Calculated properties

CaSc$_{2}$O$_{4}$ in #62 by DD-r²SCANH => E$_{g}$^dir − E$_{g}$ (DD-r2SCANH) 0.00 eV
SrSbSe$_{2}$F in #29 by DD-r²SCANH with spin-orbit coupling => E$_{g}$^dir − E$_{g}$ (DD-r2SCANH) 0.00 eV
K$_{2}$SnCl$_{2}$F$_{2}$ in #62 by DD-r²SCANH with spin-orbit coupling => E$_{g}$^dir − E$_{g}$ (DD-r2SCANH) 0.07 eV
Mg2Mo3O8 in R3m by DD-r²SCANH with spin-orbit coupling => E$_{g}$^dir − E$_{g}$ (DD-r2SCANH) 0.00 eV